First-principles data

amorphous InGaZnO₄ cooled from the melt at 270 K/ps, Zn atom (bonded to 4 O; 3.93 Å from the defect) at an O vacancy holding two H (charge +2; as one H on metal and a hydroxyl; the missing O was bonded to 2 In and 1 Ga; nearest metals Ga at 1.8 Å, In at 2.4 Å, Zn at 2.9 Å, In at 3.0 Å and In at 3.7 Å); r²SCAN (remark: such values missed their lab check; a learned potential made the glass); ⁶⁷Zn quadrupole coupling constant (C_Q): 19.4 MHz; quadrupolar asymmetry: 0.78